## Sr2MgHg3Bi4 [P3m1]
r2SCAN+rVV10 results
volume: 32.2 A^3/atom